DFT results

Task: estimate the r²SCAN result for a neutral O vacancy (V_{O}) in CaO₆SrTi₂ (Cmcm).
Answer: vacancy-induced change in total magnetic moment 0.00 μB

Q: What does r²SCAN+rVV10 give for the As₃Cd₂Ge₂Sb(001) surface (C2)?
A: The surface energy per unit area is 0.68 J/m^2.

Q: What does r²SCAN+rVV10 give for the AsSeZr(011) surface (Immm)?
A: The work function is 5.13 eV.

Q: What does r²SCAN give for Ca₃PbSe₄ (Pmmm)?
A: The computed energy band gap is 2.23 eV.

Task: estimate the DD-r²SCANH with spin-orbit coupling result for Ag₃F₆Na₃O₆W₂ (R3̄).
Answer: DD-r2SCANH minimum direct gap minus fundamental gap 0.21 eV

Q: What does the RPA on parting layers (on PBEsol's orbitals, with r²SCAN+rVV10's spacing and relaxation) give for rhombohedral bismuth telluride (R3̄m)?
A: The ACFDT-RPA exfoliation energy E_exf is 19.8 meV/Å^2.

Task: estimate the r²SCAN result for the ordered Zr₀.₇₅Ti₀.₂₅Zn(110) surface (P4/mmm).
Answer: surface energy per unit area 1.88 J/m^2

Task: estimate the r²SCAN result for Mg₃Mn₄Si₄ (Immm) (elements: metals).
Answer: lowest E_f (antisite pair) 0.67 eV

Task: estimate the r²SCAN result for Pd₅Ti₃ (P4/mmm).
Answer: shear modulus μ 48 GPa and Young's modulus 133 GPa

Task: estimate the r²SCAN+U result for Al₁₅Cu₈MnO₃₂ (C2/m).
Answer: volume per atom 9.4 Å^3/atom

Q: What does r²SCAN give for O₇Sm₃W (C222₁)?
A: The ρ is 8.08 g/cm³ and the ΔE vs. competing phases is 46 meV atom⁻¹.

Task: estimate the TASK result for ordered In₀.₇₅Al₀.₂₅As (I4̄2m).
Answer: computed min. direct gap minus Eg (TASK mGGA) 0.00 eV

Q: What does RPBE give for the Mo₄NbNi₄P₄(301) surface (I4/m)?
A: The DFT-RPBE adsorption energy Ead of molecularly adsorbed CO is -1.56 eV.

Task: estimate the r²SCAN result for Au₃SiSr₂ (Cm).
Answer: volume per atom 23.6 Å^3/atom

Task: estimate the r²SCAN result for an interstitial Cu atom (Cuᵢ) in ordered Mg₀.₂₅Cd₀.₇₅Te (P4̄3m) (remark: sensitive to the k-mesh).
Answer: single-atom copper binding energy in the host -2.23 eV

Task: estimate the r²SCAN result for orthorhombic ruthenium sesquisilicide.
Answer: bulk elastic modulus 217 GPa

Q: What does r²SCAN give for Ca₃Pd₂ (R3̄)?
A: The ρ is 4.29 g/cm³, the ΔE vs. competing phases is -20 meV atom⁻¹, the atomisation energy per atom is 3.52 eV per atom and the Fermi-level density of states is 0.37 per eV per atom.

Task: estimate the HSE result for AlCa₂O₆Ta (P2₁/c).
Answer: computed minimum direct band gap 5.96 eV and computed fundamental gap including spin–orbit effects 5.80 eV

Q: What does r²SCAN give for the ordered W₀.₅Mo₀.₅(211) surface (Fd3̄m)?
A: The work function is 4.16 eV.

Q: What does r²SCAN+rVV10 give for sodium indium tungstate (P2/c)?
A: The formation energy per atom is -2.30 eV per atom.

Q: What does r²SCAN give for Nb₂Te₃ (C2/m)?
A: The particle elongation (Gibbs–Wulff construction) is 1.05, the flatness of the equilibrium crystal habit is 8.417 and the largest {hkl} Wulff area fraction is 81 %.

Q: What does r²SCAN give for Ba₂CrO₆Ta (P6₃/mmc)?
A: The formation energy per atom is -3.13 eV per atom.

Task: estimate the r²SCANh result for Ba₁₆O₄₈Ti₁₂WZr₃ (R3m).
Answer: volume per atom 13.3 Å^3/atom

Q: What does r²SCAN give for the Ge₂Sc₃(100) surface (P4/mbm)?
A: The surface energy per unit area is 1.39 J/m^2.

Task: estimate the r²SCAN result for a dilute As solute in FeGe (C2/m).
Answer: solution energy of As relative to its pure element 0.11 eV, enthalpy of solution of As at saturation 0.26 eV, lattice volume change per dissolved arsenic atom 1.6 Å3 and enthalpy of solution at saturation relative to that from the pure element 0.15 eV

Q: What does r²SCAN+rVV10 give for the Al₂CuV(103) surface (P4/mmm)?
A: The work function is 4.55 eV.

Task: estimate the r²SCAN, against HSE06's band edges result for Cr on Sn's site in Sn7GeO16 (Immm).
Answer: EC − ED 1.73 eV, acceptor energy level EA measured from the top of the valence band 2.26 eV and energy separation between the deepest defect level and the nearest band edge 1.10 eV

Task: estimate the GGA-PBEsol result for the CuHf₂N(150) surface (Cmcm).
Answer: surface energy per unit area 1.83 J/m^2

Q: What does r²SCAN+rVV10 give for Cd₄HgSSe₄ (Imm2)?
A: The formation energy per atom is -0.63 eV per atom.

Q: What does r²SCAN+rVV10 give for AcBiSe (I4/mmm)?
A: The shear modulus μ is 39 GPa and the Young's modulus is 97 GPa.

Task: estimate the r²SCANh result for Cu₂HgS₃SeSn (Cm).
Answer: volume per atom 22.1 Å^3/atom

Q: What does DFT-LDA give for CsCl-type RhY?
A: The shear modulus μ is 37 GPa and the Young's modulus is 101 GPa.